When monoclinic ZrO2 (110) with a rhombohedral RbLuSe2 (11-20) overlayer is calculated with r²SCAN+rVV10, the work of separation is 0.928 J/m², the shortest distance across is 2.20 Å and the interface dipole is 0.598 eV. When cubic ZnS (110) with an orthorhombic SiSe2 (110) overlayer is calculated with r²SCAN+rVV10, the work of separation is 0.275 J/m², the shortest distance across is 2.79 Å and the interface dipole is -0.560 eV. When Ta2N3F in #12 is calculated with DFT-r2SCAN, the volume is 14 Å³ per atom. We ran r²SCAN+rVV10 on bilayer CuBiP2Se6 (space group 148) (remark: this method failed a lab check: work of separation) and found that its work of separation is 0.265 J/m². We ran r²SCAN+rVV10 on tetragonal Ba2CaWO6 (110) with a cubic NaCl (100) overlayer and found that its work of separation is 0.419 J/m², its shortest distance across is 2.45 Å and its interface dipole is 0.603 eV. We ran HSE06 with spin–orbit coupling on the interface of Ga0.1875Al0.8125N with Ga0.75Al0.25N on AlN(0001) and found that its electron barrier from the first layer into the second is -0.767 eV, its calculated first layer's gap is 5.18 eV and its calculated second layer's gap is 3.86 eV. We ran r²SCAN+rVV10 with HSE06 band edges on tetragonal KrF2 (112)/orthorhombic AlO2H (100) and found that its valence offset (film less substrate) is -2.59 eV and its conduction offset (film less substrate) is -5.80 eV. When tetragonal BiOCl (001) with a face-centered cubic Pt (100) overlayer is calculated with r²SCAN+rVV10, the shortest distance across is 2.37 Å and the interface dipole is 1.02 eV.